Formula  Symmetry  System  experiment  Functional  Result
In₃Ga₂AlP₆  P1, No. 1  substitutional cadmium on the indium site (site 1 of 2), 1 in 9  -  GGA-PBEsol  a-axis length 5.620 angstrom; b-axis lattice constant 6.950 angstrom; c-axis lattice parameter 8.024 angstrom; ⟨d⟩ from the doped site to its 4 NNs 2.511 angstrom; relative change in mean atomic volume -0.241 %
NiCoSi₄  R3̄m, No. 166  substitutional gold on the nickel site, 1 in 4  -  GGA-PBE  a-axis length 3.854 angstrom; c-axis lattice parameter 18.97 angstrom; ⟨d⟩ from the doped site to its 8 NNs 2.518 angstrom; relative change in mean atomic volume 4.394 %
WMo  Pmm2, No. 25  substitutional zirconium on the tungsten site (site 3 of 4), 1 in 16  -  GGA-PBEsol  a-axis length 4.452 angstrom; b-axis lattice constant 4.458 angstrom; c-axis lattice parameter 6.302 angstrom; ⟨d⟩ from the doped site to its 8 NNs 2.770 angstrom; relative change in mean atomic volume 0.742 %
La₄HfZr₃O₁₄  R3̄m, No. 166  substitutional fluorine on the oxygen site (next to 2 Zr), 1 in 28  -  r²SCAN  a-axis length 7.637 angstrom; c-axis lattice parameter 18.73 angstrom; ⟨d⟩ from the doped site to its 2 NNs 2.255 angstrom; relative change in mean atomic volume -0.104 %
fluorite-type MgF₂  Fm3̄m, No. 225  -  MgF2 (sellaite, P42/mnm): density 3.18 g/cm³  GGA-PBEsol  a-axis length 4.930 angstrom; crystal density 3.453 g/cm³; nearest-neighbor distance averaged over all atoms 2.135 angstrom; mean interatomic distance between magnesium and its 8 nearest neighbouring atoms 2.135 angstrom
Al₄SbAs₃  P4̄2m, No. 111  substitutional silicon on the aluminum site, under +1.5% of biaxial strain in the (001) plane, 6.25% Si  -  GGA-PBEsol  a-axis length 5.891 angstrom; c-axis lattice parameter 5.666 angstrom; ⟨d⟩ from the doped site to its 4 NNs 2.470 angstrom; relative change in mean atomic volume -0.590 %
CdMgBr₂I₂  Pmm2, No. 25  substitutional selenium on the iodine site (next to 2 Cd), 1 in 8  -  PBE+D3(BJ)  a-axis length 4.207 angstrom; b-axis lattice constant 4.180 angstrom; c-axis lattice parameter 12.00 angstrom; ⟨d⟩ from the doped site to its 2 NNs 2.602 angstrom; relative change in mean atomic volume -1.712 %
Ga₃AlP₄  R3m, No. 160  -  -  GGA-PBEsol  a-axis length 3.850 angstrom; c-axis lattice parameter 37.72 angstrom
Ni3Si  Pm-3m  Zn substituting for Si, 1 in 8  -  GGA-PBE  a-axis length 3.514 angstrom; ⟨d⟩ from the doped site to its 12 NNs 2.523 angstrom; relative change in mean atomic volume 0.762 %
SiS₂  -  (110) film, about 14 Å thick  -  GGA-PBE  a-axis length 7.991 angstrom; b-axis lattice constant 8.715 angstrom; nearest-neighbor distance averaged over all atoms 2.110 angstrom; vertical height h between the lowest and highest atoms 13.83 angstrom
CoCuSn₂  P3̄m1, No. 164  -  -  GGA-PBEsol  a-axis length 3.980 angstrom; c-axis lattice parameter 5.037 angstrom
Zr₄Co₄BiSb₃  P4̄3m, No. 215  -  -  GGA-PBE  a-axis length 6.128 angstrom
TaWMo₂P₄  Pmm2, No. 25  substitutional arsenic on the phosphorus site (next to 2 Mo and 4 W), under -0.8% of biaxial strain in the (001) plane (on the ordered crystal's own axes), 6.25% As  -  GGA-PBE  a-axis length 3.201 angstrom; b-axis lattice constant 3.234 angstrom; c-axis lattice parameter 11.47 angstrom; ⟨d⟩ from the doped site to its 6 NNs 2.531 angstrom; relative change in mean atomic volume 0.491 %
diamond (C)  -  substitutional nitrogen atom, 1 in 54  -  GGA-PBE  a-axis length 3.578 angstrom; ⟨d⟩ from the doped site to its 4 NNs 1.605 angstrom; relative change in mean atomic volume 0.379 %
Sn2GeSiO8  Cmm2  Sb substituting for Sn (site 2 of 2), 1 in 8  -  GGA-PBEsol  a-axis length 6.433 angstrom; b-axis lattice constant 6.435 angstrom; c-axis lattice parameter 6.041 angstrom; ⟨d⟩ from the doped site to its 6 NNs 2.042 angstrom; relative change in mean atomic volume 1.000 %
Al₄PAs₂Sb  P3m1, No. 156  substitutional tin on the phosphorus site, 1 in 4  -  GGA-PBE  a-axis length 4.109 angstrom; c-axis lattice parameter 13.64 angstrom; ⟨d⟩ from the doped site to its 4 NNs 2.609 angstrom; relative change in mean atomic volume 2.270 %
LiH₂N  C2, No. 5  -  -  GGA-PBEsol  a-axis length 6.922 angstrom; b-axis lattice constant 10.22 angstrom; c-axis lattice parameter 4.895 angstrom
Sn2Ge2H  -  sheet  -  GGA-PBEsol  a-axis length 4.324 angstrom; vertical height h between the lowest and highest atoms 14.64 angstrom
K₂Pt₄Se₃S₃  Cm, No. 8  -  -  GGA-PBE  a-axis length 12.73 angstrom; b-axis lattice constant 7.340 angstrom; c-axis lattice parameter 7.765 angstrom
GeSi₃O₈  P2/m, No. 10  substitutional fluorine on the oxygen site (site 3 of 4), 1 in 32  -  GGA-PBE  a-axis length 4.333 angstrom; b-axis lattice constant 2.761 angstrom; c-axis lattice parameter 8.696 angstrom; ⟨d⟩ from the doped site to its 3 NNs 1.989 angstrom; relative change in mean atomic volume 2.547 %
body-centered cubic Ta  -  substitutional molybdenum atom, 3.12% Mo  -  GGA-PBE  a-axis length 3.314 angstrom; ⟨d⟩ from the doped site to its 8 NNs 2.818 angstrom; relative change in mean atomic volume -0.336 %
Mo₃VS₈  Pmm2, No. 25  substitutional rhenium on the molybdenum site (site 1 of 3), 1 in 6  -  PBE+D3(BJ)  a-axis length 3.136 angstrom; b-axis lattice constant 11.71 angstrom; c-axis lattice parameter 5.438 angstrom; ⟨d⟩ from the doped site to its 6 NNs 2.388 angstrom; relative change in mean atomic volume -1.931 %
MoN  P6₃/mmc, No. 194  substitutional tin on the molybdenum site (site 2 of 2), 6.25% Sn  -  GGA-PBE  a-axis length 2.869 angstrom; c-axis lattice parameter 11.62 angstrom; ⟨d⟩ from the doped site to its 6 NNs 2.394 angstrom; relative change in mean atomic volume 2.458 %
beta-Si₃N₄  P6₃/m, No. 176  substitutional carbon on the nitrogen site (site 2 of 2), 1 in 16  -  GGA-PBEsol  a-axis length 7.642 angstrom; c-axis lattice parameter 2.929 angstrom; ⟨d⟩ from the doped site to its 3 NNs 1.803 angstrom; relative change in mean atomic volume 1.310 %